DFT results

In the lab, unstrained S (epsilon rhombohedral (S6 rings), R-3) shows a density of 2.14 g/cm³. In the lab, unstrained S (rhombohedral S6 (cyclo-S6), R-3) shows a = 10.766, c = 4.225 Å (single crystal, 183 K, X-ray diffraction). According to HSE06+D3, rhombohedral S (space group R-3) ((0001) plane strained biaxially by +0.75%) has a lattice constant a of 11.00 Å, a lattice constant c of 4.511 Å, a density of 2.026 g/cm³, a mean distance to the nearest neighbour of 2.045 Å, a shortest distance from S to its first shell of neighbours of 2.045 Å and a longest distance from S to its first shell of neighbours of 2.045 Å.
In the lab, unstrained Fe2O3 (hexagonal, R-3c) shows a density of 5.25 g/cm³ (298 K). At the r2SCAN level, Rh2O3(II)-type Fe2O3 (uniaxial [100] strain of +1%) shows a lattice constant a of 7.534 Å, a lattice constant b of 5.084 Å, a lattice constant c of 5.240 Å, a density of 5.285 g/cm³, a mean distance to the nearest neighbour of 1.975 Å and a shortest distance from Fe to its first shell of neighbours of 1.973 Å.
In experiments on unstrained TiSi (yeite, FeB type, Pnma), the density is 4.24 g/cm³ (single crystal, calculated from EBSD cell and empirical formula). According to r2SCAN, TiSi (space group Cmmm) (+1.5% uniaxial strain along [001]) has a lattice constant a of 3.636 Å, a lattice constant b of 4.111 Å, a lattice constant c of 3.862 Å, a density of 4.369 g/cm³, a mean distance to the nearest neighbour of 2.652 Å and a shortest distance from Si to its first shell of neighbours of 2.652 Å.
At the r2SCAN level, tetragonal Pd4Ni (space group I4/mmm) shows a lattice constant a of 2.742 Å, a lattice constant c of 18.83 Å, a density of 11.36 g/cm³ and a mean distance to the nearest neighbour of 2.639 Å.
At the r2SCAN level, Ni3HgAlGa (space group Pmmm) (+0.5% biaxial strain in the (001) plane) shows a lattice constant a of 2.950 Å, a lattice constant b of 5.781 Å, a lattice constant c of 9.169 Å, a density of 10.05 g/cm³, a mean distance to the nearest neighbour of 2.504 Å and a shortest distance from Ga to its first shell of neighbours of 2.434 Å.
At the r2SCAN level, orthorhombic Ta4Ga3Al (space group Pmm2) (uniaxial [001] strain of +1.5%) shows a lattice constant a of 3.445 Å, a lattice constant b of 3.762 Å, a lattice constant c of 10.09 Å, a density of 12.19 g/cm³, a mean distance to the nearest neighbour of 2.537 Å and a shortest distance from Ga to its first shell of neighbours of 2.426 Å.
According to HSE06, monoclinic Zn2Sb2O7 (space group C2/m) has a lattice constant a of 6.204 Å, a lattice constant b of 9.680 Å, a lattice constant c of 5.348 Å, a density of 5.035 g/cm³, a mean distance to the nearest neighbour of 1.926 Å and a β of the conventional cell of 93.00 °.
According to PBEsol, MnCo4Pt (space group P2/m) (+4.5% uniaxial strain along [100]) has a lattice constant a of 4.576 Å, a lattice constant b of 2.546 Å, a lattice constant c of 6.130 Å, a density of 11.29 g/cm³, a mean distance to the nearest neighbour of 2.451 Å and a shortest distance from Co to its first shell of neighbours of 2.400 Å.